Simulation summary

Q: What does r2SCAN give for PtLaAs in I41md, No. 109?
A: The states at the Fermi level is 0.41 per eV per atom.

Q: What does r2SCAN give for Au7Zn3 in C2/m?
A: The permittivity at 633 nm (ε1) is -13 and the permittivity at 633 nm (ε2) is 7.6.

Q: What does r2SCAN give for Ga12TiSc3 in P4/mmm, No. 123?
A: The interband ε2 (0.5 eV) is 68, the interband ε2 (0.75 eV) is 31, the interband ε2 (1 eV) is 24, the interband ε2 (1.25 eV) is 23, the interband ε2 (1.5 eV) is 32 and the interband ε2 (2 eV) is 36.

Task: estimate the r2SCAN result for Ga4ZnCu in I4/mcm, No. 140.
Answer: states at the Fermi level per eV per atom of its element (Cu 3d) 0.070, states at the Fermi level per eV per atom of its element (Zn 3d) 0.011, states at the Fermi level per eV per atom of its element (Ga 4s) 0.084 and states at the Fermi level per eV per atom of its element (Ga 4p) 0.22

Task: estimate the r2SCAN+rVV10 result for HgSn4Br8 in C2/m.
Answer: calculated least direct gap with spin-orbit coupling 2.25 eV

Q: What does r2SCAN give for Sc6O2N in R-3?
A: The resistivity times mean free path along worst axis is 54.4 ×10⁻¹⁶ Ω m².

Q: What does r2SCAN+rVV10 give for Rb2Cu2PdBr6 in C2/m?
A: The quadrupole coupling size (Cu) is 48.4 MHz and the highest NQR line (Cu) is 24.4 MHz.

Q: What does r2SCAN+rVV10 give for ZrSrLi2Cl8 in P-1, No. 2?
A: The electron mass (along c) is 1.6 m_e and the electron mass (at 14° from the normal to the ac plane) is 4.3 m_e.

Task: estimate the r2SCAN result for Zn5Ag4Cu in P4/mmm, No. 123.
Answer: mean Bader basin volume (Cu) 13.0 Å³, mean Bader basin volume (Ag) 17.7 Å³ and mean Bader basin volume (Zn) 13.0 Å³

Task: estimate the r2SCAN result for Pt9GaAl2 in P4/mmm.
Answer: resistivity times mean free path along worst axis 13.4 ×10⁻¹⁶ Ω m²

Q: What does r2SCAN give for Ga3ZnSr in I4mm, No. 107?
A: The states at the Fermi level per eV per atom of its element (Sr 4d) is 0.28, the states at the Fermi level per eV per atom of its element (Zn 3d) is 0.012, the states at the Fermi level per eV per atom of its element (Ga 4s) is 0.050 and the states at the Fermi level per eV per atom of its element (Ga 4p) is 0.31.

Task: estimate the r2SCAN+U+rVV10 result for CoHF3 in P21/c, No. 14.
Answer: electron density of states mass 46 m_e, effective density of conduction states at 300 K 7.7e+21 per cm³, distance to the next conduction band of its spin 0.00 eV, hole mass 25 m_e, hole mass within layers 17 m_e and hole density of states mass 18 m_e

Task: estimate the r2SCAN result for TaBiCaO5 in Pbca, No. 61.
Answer: electron density of states mass 0.75 m_e, effective density of conduction states at 300 K 1.6e+19 per cm³, distance to the next conduction band 0.05 eV, hole mass 5.3 m_e, hole density of states mass 7.2 m_e and effective density of valence states at 300 K 4.9e+20 per cm³

Task: estimate the r2SCAN result for RuWB4 in P-6m2, No. 187.
Answer: elastic constant (C11) 531 GPa, elastic constant (C12) 199 GPa, elastic constant (C13) 120 GPa, elastic constant (C33) 947 GPa and elastic constant (C44) 237 GPa

Task: estimate the r2SCAN+rVV10 result for Cs2TeBr4Cl2 in I4/mmm, No. 139.
Answer: volume 34 Å³/atom

Task: estimate the r2SCAN result for YbKS2 in R-3m, No. 166.
Answer: mean Bader basin volume (K) 20.9 Å³, mean Bader basin volume (Yb) 14.6 Å³ and mean Bader basin volume (S) 32.8 Å³

Task: estimate the r2SCAN result for y-YPS.
Answer: hole mass (along b) 2.5 m_e, hole mass (at 8° from c) 3.3 m_e and hole mass (at 8° from the normal to the bc plane) 5.1 m_e

Task: estimate the r2SCAN result for Sr2MgAu2 in Immm.
Answer: absorption of a small sphere in water (400 to 700 nm) 35 μm²/μm³ and absorption of a small sphere in water (700 to 1350 nm) 5.1 μm²/μm³

Task: estimate the r2SCAN result for In2Cu2La in C2/m, No. 12.
Answer: field gradient Vzz (La) 9.92 ×10²¹ V/m², field gradient's asymmetry (La) 0.22, quadrupole coupling size (La) 49.4 MHz, highest NQR line (La) 10.5 MHz, field gradient Vzz (Cu) 4.16 ×10²¹ V/m² and field gradient's asymmetry (Cu) 0.25

Q: What does r2SCAN+rVV10 give for Sc2CaTe4 in P2/m, No. 10?
A: The mean Bader charge (Ca) is 1.46 e, the mean Bader charge (Sc) is 1.70 e and the mean Bader charge (Te) is -1.22 e.

Task: estimate the r2SCAN result for BaLaF5 in P4/mmm.
Answer: hole mass (in the ab plane) 17 m_e and hole mass (along c) 6.9 m_e

Q: What does r2SCAN give for NiRhIr6 in P4/mmm?
A: The sizes of spin moments (with spin-orbit coupling, Ni) is 0.76 μB.

Q: What does r2SCAN+U give for Li2WP2O8 in P21/c, No. 14?
A: The field gradient Vzz (P) is -3.04 ×10²¹ V/m² and the field gradient's asymmetry (P) is 0.07.

Q: What does r2SCAN give for YbAgO2 in R-3m?
A: The mean Bader charge (Ag) is 0.49 e, the mean Bader charge (Yb) is 2.13 e and the mean Bader charge (O) is -1.31 e.

Q: What does r2SCAN give for Ag2Pt3Ba in P6/mmm, No. 191?
A: The mean Bader charge (Ba) is 1.38 e, the mean Bader charge (Pt) is -0.51 e and the mean Bader charge (Ag) is 0.07 e.

Q: What does r2SCAN+rVV10 shifted to the HSE06 gap give for In2CaSr2As4 in C2/m, No. 12?
A: The refractive index at long wavelengths is 3.34, the electronic permittivity is 11.2, the refractive index at 589 nm is 3.78, the birefringence at long wavelengths is 0.483, the birefringence at 589 nm is 0.435 and the onset of direct absorption at 1 per μm is 1.01 eV.

Task: estimate the r2SCAN result for NiSmAs in P-6m2, No. 187.
Answer: field gradient Vzz (Ni) 5.20 ×10²¹ V/m², field gradient's asymmetry (Ni) 0.00, quadrupole coupling size (Ni) 20.4 MHz, highest NQR line (Ni) 10.2 MHz, field gradient Vzz (As) -3.04 ×10²¹ V/m² and field gradient's asymmetry (As) 0.00

Task: estimate the r2SCAN result for Mg3HgS4 in P-43m.
Answer: distance to the next valence band 0.00 eV

Task: estimate the r2SCAN result for Au3Sc7N2 in Cmmm, No. 65.
Answer: volume 17 Å³/atom

Task: estimate the r2SCAN result for InCuSc2 in Fm-3m, No. 225.
Answer: nearest neighbours (Sc–Cu) 2.96 Å and nearest neighbours (Sc–In) 2.96 Å

Task: estimate the HSE06 result for C16H18ClN3O2 in P-1, No. 2.
Answer: calculated least direct gap 2.94 eV and calculated band gap with spin-orbit coupling 2.93 eV

Task: estimate the r2SCAN+rVV10 result for InCsP2Se7 in C2, No. 5.
Answer: mean Bader basin volume (Cs) 38.9 Å³, mean Bader basin volume (In) 17.0 Å³, mean Bader basin volume (P) 15.0 Å³ and mean Bader basin volume (Se) 34.3 Å³